Sr2Co2O5 (P4/mmm, no. 123)
functional: LAK
net magnetization: 0.65 Bohr magnetons per atom

Mn2CoO3 (Immm, no. 71), (001) biaxial strain, ε = -1.6%
functional: LDA
net magnetization: 1.91 Bohr magnetons per atom